Calculated properties

1. the gas-phase ion-pair formation e⁻ + AcOMe → CH3OCO⁺ + CH3⁻ + e⁻, parent molecule: methyl acetate: B2GP-PLYP-D3(BJ)//ωB97X-D3(BJ) (remark: not checked against measurements) thermochemical threshold energy at 0 K 11.28 eV